- an O vacancy near the interface of SiO2 on Si(110), 4.3 Å into the amorphous SiO2 from interface 1, at a site bonded to 2 Si: r²SCAN (remark: one site in one model; one charge is only metastable; the same calculation in HSE06 missed its lab check) ε(+2/+1) − E_VBM, Si -0.63 eV, ε(+2/0) − E_VBM, Si -1.64 eV, ε(+1/0) − E_VBM, Si -2.64 eV